Relaxed structures from a DFT study of Sn (I41/amd); white-tin-type structure, in tension along [110]

They can include metastable forms, forms that only their symmetry keeps from distorting, and reference structures, such as a clean host or a free molecule. Many lattices were held, and may come from another functional.

The crystal (Sn), relaxed in r2SCAN with its tensile strain held at 1% and its other strains free:
{"group": "Fddd", "origin": 2, "cell": {"a": 3.183, "b": 8.303, "c": 8.408}, "sites": [["Sn", "8b", 0.125, 0.125, 0.625]]}

The crystal (Sn), relaxed in r2SCAN with its tensile strain held at 2.5% and its other strains free:
{"group": "Fddd", "origin": 2, "cell": {"a": 3.17, "b": 8.27, "c": 8.533}, "sites": [["Sn", "8b", 0.125, 0.125, 0.625]]}

The crystal (Sn), relaxed in r2SCAN with its tensile strain held at 5% and its other strains free:
{"group": "Fddd", "origin": 2, "cell": {"a": 3.151, "b": 8.214, "c": 8.741}, "sites": [["Sn", "8b", 0.125, 0.125, 0.625]]}

The crystal (Sn), relaxed in r2SCAN with its tensile strain held at 7.5% and its other strains free:
{"group": "Fddd", "origin": 2, "cell": {"a": 3.133, "b": 8.154, "c": 8.95}, "sites": [["Sn", "8b", 0.125, 0.125, 0.625]]}

The crystal (Sn), relaxed in r2SCAN with its tensile strain held at 10% and its other strains free:
{"group": "Fddd", "origin": 2, "cell": {"a": 3.117, "b": 8.078, "c": 9.158}, "sites": [["Sn", "8b", 0.125, 0.125, 0.625]]}

The crystal (Sn), relaxed in r2SCAN with its tensile strain held at 15% and its other strains free:
{"group": "Fddd", "origin": 2, "cell": {"a": 3.1, "b": 7.822, "c": 9.574}, "sites": [["Sn", "8b", 0.125, 0.125, 0.625]]}

The crystal (Sn), relaxed in r2SCAN with its tensile strain held at 12.5% and its other strains free:
{"group": "Fddd", "origin": 2, "cell": {"a": 3.106, "b": 7.968, "c": 9.366}, "sites": [["Sn", "8b", 0.125, 0.125, 0.625]]}

The crystal (Sn), relaxed in PBEsol with its tensile strain held at 1% and its other strains free:
{"group": "Fddd", "origin": 2, "cell": {"a": 3.148, "b": 8.22, "c": 8.334}, "sites": [["Sn", "8b", 0.125, 0.125, 0.625]]}

The crystal (Sn), relaxed in PBEsol with its tensile strain held at 2.5% and its other strains free:
{"group": "Fddd", "origin": 2, "cell": {"a": 3.137, "b": 8.171, "c": 8.458}, "sites": [["Sn", "8b", 0.125, 0.125, 0.625]]}

The crystal (Sn), relaxed in PBEsol with its tensile strain held at 5% and its other strains free:
{"group": "Fddd", "origin": 2, "cell": {"a": 3.122, "b": 8.092, "c": 8.664}, "sites": [["Sn", "8b", 0.125, 0.125, 0.625]]}

The crystal (Sn), relaxed in PBEsol with its tensile strain held at 7.5% and its other strains free:
{"group": "Fddd", "origin": 2, "cell": {"a": 3.107, "b": 8.0, "c": 8.87}, "sites": [["Sn", "8b", 0.125, 0.125, 0.625]]}

The crystal (Sn), relaxed in PBEsol with its tensile strain held at 12.5% and its other strains free:
{"group": "Fddd", "origin": 2, "cell": {"a": 3.091, "b": 7.717, "c": 9.283}, "sites": [["Sn", "8b", 0.125, 0.125, 0.625]]}

The crystal (Sn), relaxed in PBEsol with its tensile strain held at 8.75% and its other strains free:
{"group": "Fddd", "origin": 2, "cell": {"a": 3.101, "b": 7.943, "c": 8.974}, "sites": [["Sn", "8b", 0.125, 0.125, 0.625]]}

The crystal (Sn), relaxed in PBEsol with its tensile strain held at 11.25% and its other strains free:
{"group": "Fddd", "origin": 2, "cell": {"a": 3.092, "b": 7.807, "c": 9.18}, "sites": [["Sn", "8b", 0.125, 0.125, 0.625]]}

The crystal (Sn), relaxed in PBEsol with its tensile strain held at 10% and its other strains free:
{"group": "Fddd", "origin": 2, "cell": {"a": 3.096, "b": 7.88, "c": 9.077}, "sites": [["Sn", "8b", 0.125, 0.125, 0.625]]}

The crystal (Sn), relaxed in RPBE with its tensile strain held at 1% and its other strains free:
{"group": "Fddd", "origin": 2, "cell": {"a": 3.242, "b": 8.456, "c": 8.573}, "sites": [["Sn", "8b", 0.125, 0.125, 0.625]]}

The crystal (Sn), relaxed in RPBE with its tensile strain held at 2.5% and its other strains free:
{"group": "Fddd", "origin": 2, "cell": {"a": 3.232, "b": 8.412, "c": 8.7}, "sites": [["Sn", "8b", 0.125, 0.125, 0.625]]}

The crystal (Sn), relaxed in RPBE with its tensile strain held at 5% and its other strains free:
{"group": "Fddd", "origin": 2, "cell": {"a": 3.214, "b": 8.335, "c": 8.912}, "sites": [["Sn", "8b", 0.125, 0.125, 0.625]]}

The crystal (Sn), relaxed in RPBE with its tensile strain held at 7.5% and its other strains free:
{"group": "Fddd", "origin": 2, "cell": {"a": 3.199, "b": 8.245, "c": 9.125}, "sites": [["Sn", "8b", 0.125, 0.125, 0.625]]}

The crystal (Sn), relaxed in RPBE with its tensile strain held at 8.75% and its other strains free:
{"group": "Fddd", "origin": 2, "cell": {"a": 3.193, "b": 8.186, "c": 9.231}, "sites": [["Sn", "8b", 0.125, 0.125, 0.625]]}

The crystal (Sn), relaxed in RPBE with its tensile strain held at 12.5% and its other strains free:
{"group": "Fddd", "origin": 2, "cell": {"a": 3.183, "b": 7.953, "c": 9.549}, "sites": [["Sn", "8b", 0.125, 0.125, 0.625]]}

The crystal (Sn), relaxed in RPBE with its tensile strain held at 11.25% and its other strains free:
{"group": "Fddd", "origin": 2, "cell": {"a": 3.184, "b": 8.045, "c": 9.443}, "sites": [["Sn", "8b", 0.125, 0.125, 0.625]]}

The crystal (Sn), relaxed in RPBE with its tensile strain held at 10% and its other strains free:
{"group": "Fddd", "origin": 2, "cell": {"a": 3.187, "b": 8.121, "c": 9.337}, "sites": [["Sn", "8b", 0.125, 0.125, 0.625]]}
